DFT results

HfZr3S6 [C2/m] / DFT (PBEsol) / minimum optical phonon frequency ω_min at the Γ point (imaginary modes negative) 99.05 cm-1
Sc3Ru2In3 [P31m, #157], neutral Sc-on-In antisite (Sc_In), 24-site supercell / r2SCAN meta-GGA / DOS near E_F (about ±0.4 eV) 0.641 states/eV per atom
TaWMoSe6 [Cm, #8], neutral Se vacancy (V_Se) (site 1 of 6), 27-site supercell / HSE06 hybrid DFT / DOS near E_F (about ±0.4 eV) 0.268 states/eV per atom
Nb2VAu2 [I4/mmm] / rMGGAC / DOS near E_F (about ±0.4 eV) 0.709 states/eV per atom
Co2PdNi [I-4m2, #119] / HSE06 hybrid DFT (remark: doubtful: the cells may be in different spin or electronic states, so their differences needn't come from the stated change) / DOS near E_F (about ±0.2 eV) 0.367 states/eV per atom / spin polarization P close to the Fermi level -51.13 % / largest local spin magnetic moment μ_spin 2.208 μB
Ti2Co7 (001) [Fmmm, #69], 11.6 Å thick layer / DFT (PBEsol) / surface formation energy 2.66 J/m2
SiSn [I213, #199] / DFT-LDA / volume per atom 22.9 A^3/atom
boron carbide (B13C2), substitutional N impurity at the B site (N_B) (next to 6 B), dopant: N, 1.92% / HSE06 hybrid DFT (remark: doubtful: the cell isn't fully relaxed) / DOS near E_F (about ±0.4 eV) 0.102 states/eV per atom
Nb3S4 [P63/m, #176], substitutional Te impurity at the S site (Te_S) (6-fold site), 1-in-16 replacement / DFT-LDA (remark: doubtful: it includes the strain energy of another functional's geometry) / substitution energy E_sub 3.07 eV
YGe (001) [I41/amd, #141], 5.3 Å thick layer / DFT (PBEsol) / work function Φ 2.71 eV
CaPdGa11 [P-1, #2] / rev-vdW-DF2 / DOS near E_F (about ±0.4 eV) 0.358 states/eV per atom
ZrFe10Si2 [C2/m, #12], neutral N at an interstitial site (N_i), 26-atom supercell, referenced to the pure elements / DFT (PBEsol) (remark: doubtful: it relaxed to a cell whose proportions differ from the given one's by over 8%) / defect formation energy -0.04 eV
Rb2AgNbSe4 (100) [Fddd, #70], 4.5 Å thick layer / SCAN+rVV10 (remark: doubtful: it includes the strain energy of another functional's geometry) / surface formation energy 1.00 J/m2
HgGeSe [P21/m] / DFT (PBEsol) / heat of formation -0.13 eV/atom
Fe2RhPd [P4/mmm, #123], neutral Pd-on-Fe antisite (Pd_Fe), 32-site supercell / r2SCAN meta-GGA / DOS near E_F (about ±0.4 eV) 0.619 states/eV per atom / spin polarization P close to the Fermi level 1.86 % / total spin moment m_s of the cell 3.501 μB / largest local spin magnetic moment μ_spin 3.427 μB
InGa3S6 [P1, #1] / DFT (PBEsol) / calculated band gap 1.78 eV